According to PBEsol, the band of the bend of OH bonded to Si (the 2nd highest in wavenumber of 4 such; one mode per cell) at the reacting site after the step O-H* + Si(nPr)(OMe)3 → O-Si(nPr)(OMe)2* + MeOH on α-cristobalite SiO2(101) surface with 4.9 single silanol groups per nm² (1.6 nm² supercell) (remark: not checked against measurements; the product may have lower forms; rough, from few k-points) has an infrared intensity (per cell, summed over both in-plane directions) of 73 km/mol.